DFT results

| Formula | Case | Theory | Remark | Result |
|---|---|---|---|---|
| amorphous-phase Si4O5N2 | one NH3 molecule, at one cell's limiting aperture, a ring window of 7 Si, 3 N and 4 O atoms, centered 2.03 Å from the closest atom of the undeformed glass, nearest contact H–O 1.94 Å | rev-vdW-DF2 on r2SCAN+rVV10 geometries | not checked against measurements; a learned potential made the glass; a lower path may be missing | gas permeation barrier, taken as the maximum insertion energy along the easiest path through the glass with respect to the free gas 1.53 eV; diffusion energy barrier ΔE_diff (top of the easiest pathway through the glass, with the lowest-energy site as zero) 2.27 eV |
| amorphous-phase Si2N2O | one N2 molecule, at one cell's bottleneck, in a ring of 6 Si, 5 N and 1 O atoms, centred 1.83 Å from the nearest atom of the undisturbed glass, closest contact N to N 2.33 Å | r2SCAN+rVV10 | not checked against measurements; a learned potential made the glass; for the intact gas, which may also react with the glass | gas permeation barrier, taken as the maximum insertion energy along the easiest path through the glass with respect to the free gas 3.87 eV; diffusion energy barrier ΔE_diff (top of the easiest pathway through the glass, with the lowest-energy site as zero) 3.12 eV; ΔZPE (permeation barrier) 0.07 eV |